Hg₃ZnS₄ (P4̄3m), neutral interstitial S, 32-atom cell, from the pure elements
functional: r2SCAN
formation energy: 1.46 eV

FeRh₄ (I4/mmm), Ni-on-Fe substitution, 1 in 5
functional: PBEsol
remark: not the ground state
DOS within ~0.4 eV of EF: 1.327 states/eV per atom
spin polarization near EF: 2.13 %
total spin magnetic moment of the cell: 11.36 Bohr magnetons
maximum spin magnetic moment on a single atom: 2.564 Bohr magnetons